Relaxed structures from a DFT study of the aqueous equilibrium [Ir(H2O)6]³⁺ + C2O4²⁻ ⇌ [Ir(C2O4)(H2O)4]⁺ + 2 H2O; ligand, in any protonation state: oxalate

They can include metastable forms and fragments. Learned potentials proposed many of the starting structures.

A dissolved species (2 C, 8 H, 1 Ir and 8 O atoms, charge +1, singlet), relaxed in B3LYP-D4 in a continuum of water:
19
pbc="F F F"
Ir -0.112 -0.206 0.139
O -0.676 1.592 -0.586
C 0.265 2.223 -1.221
O 0.131 3.323 -1.738
C 1.631 1.471 -1.289
O 1.648 0.313 -0.703
O 2.591 1.97 -1.859
O -1.951 -0.673 1.036
O 0.521 -2.086 0.82
O 0.482 0.72 1.887
O -0.683 -1.062 -1.651
H 1.463 -2.254 0.634
H 0.106 0.313 2.689
H -1.556 -0.758 -1.96
H -2.409 -1.424 0.616
H 0.415 -2.21 1.781
H 1.45 0.713 2.009
H -2.581 0.069 1.008
H -0.734 -2.035 -1.614

A dissolved species (2 C, 8 H, 1 Ir and 8 O atoms, charge +1, singlet), relaxed in B3LYP-D4 in a continuum of water:
19
pbc="F F F"
Ir -0.239 -0.038 0.04
O 1.138 -0.735 -1.261
C 2.354 -0.701 -0.809
O 3.335 -1.071 -1.439
C 2.502 -0.143 0.641
O 1.389 0.216 1.205
O 3.601 -0.065 1.172
O -0.436 -1.95 0.799
O -1.881 -0.375 -1.22
O -1.599 0.658 1.476
O 0.059 1.86 -0.721
H -0.894 -2.557 0.188
H -0.945 -1.976 1.631
H -1.627 -0.444 -2.158
H -2.565 0.318 -1.182
H -1.188 1.257 2.125
H -2.362 1.144 1.112
H -0.477 2.039 -1.516
H -0.163 2.565 -0.085

A dissolved species (2 C, 8 H, 1 Ir and 8 O atoms, charge +1, singlet), relaxed in B3LYP-D4 in a continuum of water:
19
pbc="F F F"
Ir 0.041 0.061 -0.232
O -1.142 0.568 1.323
C -1.375 -0.406 2.149
O -2.063 -0.307 3.155
C -0.701 -1.762 1.773
O 0.007 -1.739 0.685
O -0.852 -2.751 2.477
O 1.689 0.563 0.91
O -1.643 -0.495 -1.293
O 1.241 -0.573 -1.833
O -0.015 1.948 -1.144
H -1.466 -1.216 -1.925
H 2.531 0.487 0.425
H 1.977 -1.149 -1.559
H 0.856 2.271 -1.441
H 1.656 1.475 1.253
H -0.366 2.641 -0.555
H 1.644 0.148 -2.35
H -2.02 0.234 -1.82

A dissolved species with 12 outer waters (2 C, 32 H, 1 Ir and 20 O atoms, charge +1, singlet), relaxed in B3LYP-D4 in a continuum of water:
55
pbc="F F F"
Ir -0.421 0.337 -0.351
O -0.812 2.289 -0.804
C 0.23 2.978 -1.142
O 0.216 4.158 -1.47
C 1.57 2.185 -1.099
O 1.469 0.941 -0.791
O 2.643 2.746 -1.341
O -2.396 -0.133 0.112
O 0.124 -1.633 0.021
O -0.116 0.897 1.617
O -0.665 -0.105 -2.343
H 1.101 -1.65 0.229
H -0.742 0.429 2.237
H -1.613 -0.246 -2.632
H -2.667 -1.062 -0.164
H -0.359 -2.081 0.771
H 0.818 0.746 1.946
H -2.994 0.516 -0.342
H -0.108 -0.882 -2.661
O 2.387 0.561 2.468
H 2.528 0.647 3.422
H 3.008 1.206 2.038
O 2.738 -1.257 0.394
H 2.626 -0.443 -0.138
H 2.763 -0.899 1.307
O 0.864 -2.037 -3.24
H 1.806 -1.898 -2.955
H 0.616 -2.899 -2.873
O -3.527 1.848 -1.297
H -4.238 2.442 -1.013
H -2.691 2.353 -1.222
O -2.048 -0.416 2.887
H -2.591 -0.225 2.098
H -2.553 -0.1 3.677
O 4.124 2.169 1.102
H 4.338 3.02 1.514
H 3.736 2.402 0.235
O -1.349 -2.825 1.89
H -0.982 -3.503 2.477
H -1.618 -2.062 2.459
O -3.005 -2.644 -0.336
H -2.558 -3.016 -1.113
H -2.476 -2.949 0.434
O -3.346 0.414 5.14
H -4.26 0.096 5.206
H -3.419 1.38 5.208
O -3.201 -0.225 -3.124
H -3.498 0.532 -2.573
H -3.679 -0.992 -2.771
O 4.424 0.874 -2.526
H 3.86 1.527 -2.059
H 5.277 0.911 -2.067
O 3.45 -1.712 -2.453
H 3.441 -1.931 -1.506
H 3.777 -0.779 -2.48
